Simulation summary

We ran DFT-PBEsol on AlGa<sub>2</sub>InSe<sub>6</sub> in R3 ([0001] axis strained by -3%, remaining dimensions unchanged) (remark: doubtful: the k-mesh, or the interpolation on it, may be too coarse) and found that its density of electronic states g(E) within roughly 0.2 eV on either side of the Fermi level is 0.010 states/eV per atom. When LiCs<sub>2</sub>AsI<sub>6</sub> in P4/mmm ((001) biaxial strain, ε = +3%) is calculated with PBE+D3(BJ), the density of electronic states g(E) within roughly 0.2 eV on either side of the Fermi level is 0.405 states/eV per atom. When MoCrNi2 in P4/mmm (+2.4% biaxial strain in the (001) plane) is calculated with WC (remark: doubtful), the density of electronic states g(E) within roughly 0.2 eV on either side of the Fermi level is 1.228 states/eV per atom and the average electron speed at the Fermi level is 2.935 10⁵ m/s. We ran WC on PbMgLi<sub>2</sub> in Fm-3m and found that its density of electronic states g(E) within roughly 0.2 eV on either side of the Fermi level is 0.263 states/eV per atom and its average electron speed at the Fermi level is 8.375 10⁵ m/s. We ran DFT (LDA) on NiMnP in P-62m ((0001) plane strained biaxially by +3%, remaining dimensions unchanged) and found that its density of electronic states g(E) within roughly 0.2 eV on either side of the Fermi level is 0.675 states/eV per atom, its electron spin polarization in an energy window around E<sub>F</sub> is -65.66 %, its maximum atom-resolved spin moment is 2.168 μB, its strain-induced change in total energy is 28.67 meV/atom and its average in-plane stress (tensile positive) is 13.73 GPa. We ran DFT-PBEsol on Al<sub>4</sub>PtTi<sub>3</sub> in Pm (at the lattice parameters of Ti<sub>3</sub>PtSi<sub>4</sub>) and found that its density of electronic states g(E) within roughly 0.2 eV on either side of the Fermi level is 0.548 states/eV per atom. When TiNbCu2 in Pmm2 (at 8 GPa) is calculated with DFT-r2SCAN, the density of electronic states g(E) within roughly 0.2 eV on either side of the Fermi level is 0.645 states/eV per atom and the average electron speed at the Fermi level is 4.142 10⁵ m/s. When Ta3Nb in Fm-3m is calculated with DFT-PBEsol, the density of electronic states g(E) within roughly 0.2 eV on either side of the Fermi level is 1.357 states/eV per atom, the average electron speed at the Fermi level is 5.688 10⁵ m/s, the shear modulus (VRH average) is 61.69 GPa, the Young's modulus E in the Hill approximation is 168.1 GPa, the stiffness matrix element C11 is 283.2 GPa and the stiffness matrix element C12 is 163.9 GPa. When Cr3MnSe4 in P2/m (+3.6% uniaxial strain along [100]) is calculated with DFT-PBE, the density of electronic states g(E) within roughly 0.2 eV on either side of the Fermi level is 0.697 states/eV per atom, the electron spin polarization in an energy window around E<sub>F</sub> is -14.89 % and the maximum atom-resolved spin moment is 3.624 μB. When Hf2Ti3B2C3 in Cm (+1% biaxial strain in the (010) plane, other dimensions held) is calculated with DFT (LDA), the density of electronic states g(E) within roughly 0.2 eV on either side of the Fermi level is 0.314 states/eV per atom. We ran DFT-PBE on rock-salt ScBi in Fm-3m and found that its density of electronic states g(E) within roughly 0.2 eV on either side of the Fermi level is 0.199 states/eV per atom, its average electron speed at the Fermi level is 6.032 10⁵ m/s, its shear modulus (VRH average) is 30.69 GPa, its Young's modulus E in the Hill approximation is 78.42 GPa, its stiffness matrix element C11 is 132.4 GPa and its stiffness matrix element C12 is 22.00 GPa. When B2NP in P-3m1 is calculated with rev-vdW-DF2, the density of electronic states g(E) within roughly 0.2 eV on either side of the Fermi level is 0.288 states/eV per atom and the average electron speed at the Fermi level is 9.725 10⁵ m/s.